Computed values

Crystal  Functional  Shortest interfacial Si–Ir bond, adsorbate Si to surface Ir [Å]  Shortest interfacial Cl–Ir bond, adsorbate Cl to surface Ir [Å]  Silicon–hydrogen bond length in the adsorbate [Å]  Silicon–chlorine bond length in the adsorbate [Å]
SiH2Cl adsorbed on Ir(111)  rev-vdW-DF2  2.31  2.49  1.49  2.22